First-principles data

r2SCAN+U+rVV10 gives Rb3Tl3CuCl8 (C2/m) an average Rb Bader charge of 0.86 e, an average Tl Bader charge of 0.73 e, an average Cu Bader charge of 1.08 e and an average Cl Bader charge of -0.73 e. r²SCAN gives AgNb3Se6 (P63/mcm) an average Ag Bader charge of 0.47 e, an average Nb Bader charge of 1.49 e and an average Se Bader charge of -0.82 e. r²SCAN predicts that Mn3Pd12Si (P4/mmm) has an average Mn Bader charge of 0.97 e, an average Pd Bader charge of -0.29 e and an average Si Bader charge of 0.64 e. r²SCAN predicts that SrPt2Zn2 (I4/mmm) has an average Sr Bader charge of 1.43 e, an average Pt Bader charge of -0.86 e and an average Zn Bader charge of 0.15 e. r²SCAN predicts that Mo2AlC MAX phase (P63/mmc) has an average Mo Bader charge of 0.38 e, an average Al Bader charge of 0.68 e and an average C Bader charge of -1.43 e. r²SCAN gives PrRu4P12 (Im-3) an average Pr Bader charge of 1.78 e, an average Ru Bader charge of 0.06 e and an average P Bader charge of -0.17 e. r²SCAN predicts that Ca3Ga5 (Cmcm) has an average Ca Bader charge of 1.34 e and an average Ga Bader charge of -0.80 e. r²SCAN predicts that Ca3Cu2Ga7 (R-3m) has an average Ca Bader charge of 1.32 e, an average Cu Bader charge of -0.38 e and an average Ga Bader charge of -0.46 e. r²SCAN gives Li2EuSiS4 (I-42m) an average Li Bader charge of 0.89 e, an average Eu Bader charge of 1.53 e, an average Si Bader charge of 2.71 e and an average S Bader charge of -1.50 e. r2SCAN+rVV10 gives La4ON2 (R-3m) an average La Bader charge of 1.31 e, an average O Bader charge of -1.47 e and an average N Bader charge of -1.89 e. r2SCAN+rVV10 predicts that RbSrSb (Pnma) has an average Rb Bader charge of 0.70 e, an average Sr Bader charge of 1.36 e and an average Sb Bader charge of -2.06 e. r2SCAN+U+rVV10 gives Cs2AgMnCl5 (Cmc21) an average Cs Bader charge of 0.86 e, an average Ag Bader charge of 0.57 e, an average Mn Bader charge of 1.43 e and an average Cl Bader charge of -0.74 e. r²SCAN predicts that La2Ru3B5 (C2) has an average La Bader charge of 1.51 e, an average Ru Bader charge of -0.34 e and an average B Bader charge of -0.40 e. r2SCAN+U+rVV10 gives RbMnSbCl6 (P312) an average Rb Bader charge of 0.89 e, an average Mn Bader charge of 1.46 e, an average Sb Bader charge of 1.71 e and an average Cl Bader charge of -0.68 e. r²SCAN gives LaNi12 (I4/mmm) an average La Bader charge of 1.49 e and an average Ni Bader charge of -0.12 e. r²SCAN predicts that Bi(SO4)F (Pnma) has an average Bi Bader charge of 2.28 e, an average S Bader charge of 4.10 e, an average O Bader charge of -1.41 e and an average F Bader charge of -0.76 e.